Task: estimate the HSE result for scheelite-type CaMoO4 (space group I4_1/a).
Answer: formation enthalpy -2.6 eV/atom
When it is measured, the formation enthalpy is -1541.4 kJ/mol, or -2.6626 eV/atom (single crystal, 298 K).